Computed values

Mo1 S4 Ta1 (space group Pm, monoclinic) by r2SCAN+rVV10 => effective electron mass at 2° to the a direction 0.49 m₀, electron mass parallel to the b-axis 1.1 m₀, m_e* (2° from c*) 17 m₀
Ca3Ni2Zn4 (space group C2/m) by DFT (r2SCAN) => elastic constant C46 0.2 GPa
Am1 Cs1 S4 (space group P4/nbm, tetragonal) by r2SCAN+rVV10 => distance between nearest sulfur atoms 2.09 Å, nearest-neighbour bond length d(Am–S) 2.90 Å, nearest-neighbour bond length d(Cs–S) 3.57 Å
BaMg9Ag2 (space group I41/amd) by DFT (r2SCAN) => DOS at E_F 0.48 per eV per atom
TlAgCu2Br4 (space group I222) by r2SCAN+rVV10 shifted to the HSE06 gap => direct absorption onset at α = 1 μm⁻¹ 3.78 eV, theoretical absorption onset relative to the band gap 0.46 eV, direct absorption onset at α = 10 μm⁻¹ 3.99 eV, direct contribution to the absorption coefficient at 589 nm 0.00 per μm, η_max of an ideal 0.5 μm thick solar cell (direct transitions only) 0.3 %
Sc3Pt2CuIn3 (space group P-62m) by DFT (r2SCAN) => nearest-neighbour bond length d(Cu–In) 2.63 Å, nearest-neighbour bond length d(Pt–In) 2.83 Å, nearest-neighbour bond length d(Sc–Pt) 2.87 Å
La10 P3 Sn3 (space group P-62m, hexagonal) by DFT (r2SCAN) => number of interstitial electrons per formula unit 0.49
TaSe3 (space group P21/m) by r2SCAN+rVV10 => elastic constant C11 57.5 GPa, elastic constant C12 19.0 GPa, elastic constant C13 25.4 GPa, elastic constant C22 172 GPa, elastic constant C23 23.7 GPa, elastic constant C33 94.6 GPa
Ga1 La2 Mg1 S5 (space group Cmc21, orthorhombic) by DFT (r2SCAN) => magnitude of e²qQ/h at the Ga site 19.5 MHz, max. NQR freq. (Ga) 10.2 MHz
Ca2B2O5 (space group P212121) by r2SCAN with spin–orbit coupling => spin splitting ΔE_VB 1 meV, CB spin splitting 0.00 meV
Ga2 Pd1 Y2 (space group C2/m, monoclinic) by DFT (r2SCAN) => absorption cross section per particle volume (C_abs/V) for a small sphere immersed in water, 400 to 700 nm 25 μm²/μm³, absorption cross section per particle volume (C_abs/V) for a small sphere immersed in water, 700 to 1350 nm 5.7 μm²/μm³
Sc2GeTe4 (space group C2/m) by r2SCAN+rVV10 => 3d-projected electron count per Sc site in the occupied bands 1.7, DOS-weighted average of E − E_VBM over occupied Sc 3d states -2.28 eV, 4s-projected electron count per Ge site in the occupied bands 1.9, DOS-weighted average of E − E_VBM over occupied Ge 4s states -7.13 eV, 4p-projected electron count per Ge site in the occupied bands 2.0, 5s-projected electron count per Te site in the occupied bands 1.8